Simulation summary

Crystal, Symmetry, Theory, Electron effective mass [m0]
K2NaAlBi2, No. 72, r²SCAN+rVV10, 0.12
K4CoMo4O15, No. 2, r²SCAN+U, 21.00